Computed values

When Al2Ga2Mg [I4/mmm] is calculated with HSE, the formation enthalpy is -0.04 eV/atom.